| crystal | space group | system | functional | result |
|---|---|---|---|---|
| Sc2InN3 | P-3m1 | -1.2% biaxial strain in the (0001) plane | r2SCAN meta-GGA | strain energy 5.493 meV per atom; half-trace of the in-plane stress tensor (compression negative) -5.947 GPa |
| CdSn4Te5 | #79 | in the unit cell of Sn4GeTe5 | HISS | calculated E_g 0.00 eV |
| Mg7O8Zn | #65 | - | DFT (PBEsol) | lowest zone-center optical phonon frequency (negative if imaginary) 175.9 1/cm; mean κ_lat (T = 300 K) 19.97 W/m·K; lattice thermal conductivity (κ_xx + κ_yy + κ_zz)/3 at room temperature with one isotope per element 20.81 W/m·K |
| CCo3Sc | #221 | - | optB88-vdW | N(E) within ~0.2 eV of E_F 0.458 states/eV per atom |
| Fr2Au6Se3S | Cm | - | r2SCAN meta-GGA | E_form -0.53 eV per atom |
| SrAg2PbS4 | I-42m | -0.75% uniaxial strain along [100] | HSE06 hybrid DFT | calculated E_g 0.00 eV |
| wurtzite cadmium telluride | #186 | +2% (11-20) biaxial strain | Stillinger-Weber (force field) | lowest zone-center optical phonon frequency (negative if imaginary) 46.87 1/cm |
| Cs2PdSe2 | Immm | - | r²SCAN+D3(BJ)-ATM | calculated E_g 1.10 eV |
| GaAl3N3P | Amm2 | - | DFT-LDA | atomic volume 12.5 Å^3/atom |
| As2SSc3 | #71 | under 5 GPa | HSE06 hybrid DFT | lowest zone-center optical phonon frequency (negative if imaginary) 117.7 1/cm |
| NiPtRh10 | #139 | - | HSE06 hybrid DFT | calculated E_g 0.00 eV |
| Pd5InSe | P4/mmm | - | DFT (PBEsol) | bulk resistivity at room temperature 22.4 μΩ cm |
| BaGe2LaZn2 | #164 | in the unit cell of BaLaZn2Si2 | r2SCAN meta-GGA | phonon contribution to the basal-plane electrical resistivity at room temperature 75.80 μΩ cm; e-ph resistivity at room temperature (I ∥ c) 417.5 μΩ cm; total EPC strength λ 0.442; conduction-electron mean free path at room temperature 2.897 nm |
| InKTe2 | #119 | - | r2SCAN meta-GGA | E_form -0.84 eV per atom |
| TaSi | Pnma | -0.5% uniaxial strain along [001] | LDA (VWN) | calculated E_g 0.00 eV |
| SrCd2N2 | P-3m1 | - | RPA@r²SCAN | E_form -0.09 eV per atom |